First-principles data

| Compound | Space group | Case | Functional | Remark | Result |
|---|---|---|---|---|---|
| amorphous In-Zn oxide (In:Zn = 1:3) | - | hydroxyl's O at interstitial H (charge +1) | DFT-r2SCAN | such values missed their lab check; a learned potential made the glass; some sites include a lasting rearrangement of the glass | mean magnitude of the ¹⁷O quadrupolar coupling constant C_Q over 15 sites 4.68 MHz; smallest absolute ¹⁷O quadrupole coupling constant C_Q among 15 sites 3.11 MHz; maximum magnitude of the ¹⁷O quadrupolar coupling constant C_Q over 15 sites 6.16 MHz; spread (1 s.d.) in the absolute value of the nuclear quadrupole coupling constant C_Q of ¹⁷O among 15 sites 0.98 MHz; mean magnitude of the ¹⁷O quadrupolar coupling constant C_Q over the 3 sites coordinated by 1 In and 2 Zn 5.31 MHz; size of the quadrupole coupling C_Q of ¹⁷O (mean over the 9 sites where it's bonded to 3 Zn) 4.65 MHz |
| InGaZnO4 | P2/m | Se on O's site, Ga and Zn ordered in rows, charge +3, spin 1/2, on the O site with 1 Ga and 3 In at a mean 2.15 Å, about C1 symmetry, nucleus: Zn with 4 O at 1.94 to 2.15 Å, 2.92 Å from the atom with the most spin | DFT-HSE06 | this charge is never the stable one | quadrupole coupling constant of ⁶⁷Zn 33.5 MHz; nuclear quadrupole coupling asymmetry η 0.34; atomic spin population (Voronoi partitioning) 0.000 electrons; s-orbital spin population in the atom's PAW sphere -0.001 electrons; p-projected spin magnetization within the atom's PAW sphere -0.001 electrons; d contribution to the site's PAW-sphere spin magnetisation 0.001 electrons |
| SiC | F-43m, #216 | Si on C's site at the extrinsic stacking fault on (111), defect charge of 0 | PBEsol on r2SCAN geometries | not checked against measurements | E_seg at the site nearest the fault plane, negative for binding -0.037 eV |
| Nb | Im-3m, #229 | substitutional Ti atom | r2SCAN + defect scattering theory | - | specific residual resistivity (dilute limit) 1.04 μΩ cm per at.% |
| Ru–ring bond cleavage on Al-terminated RuAl(100) (Ru(cyclo[CH2CHCHCHCHCH])* → Ru* + cyclo[CH2CHCHCHCHCH]*) | - | - | RPBE//rev-vdW-DF2 | DFT didn't follow the whole path | energy barrier for the surface reaction from the adsorbed initial state 2.39 eV |
| amorphous gallium zinc oxide with an atomic Ga:Zn ratio of 5:1 | - | Zn atom (bonded to 4 O; 2.92 Å from the defect) at an O vacancy (charge +2; the missing O was bonded to 1 Ga and 2 Zn; nearest metals Ga at 2.3 Å, Zn at 2.9 Å, Ga at 2.9 Å, Zn at 2.9 Å and Ga at 3.3 Å) | LAK on r2SCAN geometries | such values missed their lab check; a learned potential made the glass; the sign means little, as η is near 1 | C_Q (e²qQ/h) of ⁶⁷Zn -23.4 MHz |
| the reaction BCl2* → BCl* + Cl* on Mo(110) | - | - | optB88-vdW//rev-vdW-DF2 | the same calculation in rev-vdW-DF2 missed its lab check | energy barrier for the surface reaction from the adsorbed initial state 0.05 eV |
| α-cristobalite SiO2(101) slab with single (Q3) silanols at a coverage of 4.9 nm⁻² | - | Si atom (in Cl2Si; bonded to 2 Cl, and to O of the surface) of the adsorbed product of the step O-Si(nPr)Cl2* + H → O-SiCl2* + C3H8 (earlier: Si(nPr)Cl3 binds at O-H and loses Cl as HCl), at a coverage of 0.61/nm² | PBEsol ΔSCF on r2SCAN+rVV10 geometries | its lab check passed, but had no case like this; the product may have lower forms | Si 2p3/2 binding energy (referenced to the vacuum level of the adsorbate-free surface, calibrated to one measured line) 108.66 eV; Si 2p3/2 CLS relative to the substrate component 0.26 eV |